First-principles data

silicon-rich amorphous SiN:H containing 13 at.% hydrogen (modeled as Si52N56H16), reaction Si-H + H2O → Si-OH + H2 of one molecule with one Si-H bond, at one 1.48 Å bond picked as typical, with the attacked Si bonded to 1 H and 3 N, and the leaving H to 1 Si by transition-state theory on r2SCAN+rVV10 (remark: not checked against measurements; the glass is a bond-switching model; may be several orders of magnitude too high; no tunnelling or back reaction) => log10 rate coefficient (s⁻¹, molecule already at the bond, 25 °C) -17.6, common logarithm of the rate per bond in s⁻¹ at sorption equilibrium with 1 bar of gas at 25 °C -17.6
diffusion of subsurface F toward the Al(111) surface, 2.0 F atoms/nm², from its most stable site 2.15 to 4.3 Å deep to that up to 2.15 Å deep by BEEF-vdW + harmonic transition-state theory on rescaled rev-vdW-DF2 geometries and vibrations (remark: not checked against measurements) => log₁₀(k/s⁻¹) at 200 °C 5.9, log₁₀(k/s⁻¹) at 300 °C 7.1, log₁₀(k/s⁻¹) at 400 °C 7.9